Simulation summary

According to DFT-r2SCAN, trigonal Ti4Al2CO (space group P-3m1, No. 164) has a volume per atom of 13.4 Å3/atom.
At the r²SCAN+rVV10 level, C10H12N2O2 (space group P-1) shows a C11 of 22.9 GPa, a C12 of 13.0 GPa, a C13 of 6.6 GPa, a C22 of 16.8 GPa, a C23 of 6.2 GPa and a C33 of 40.5 GPa.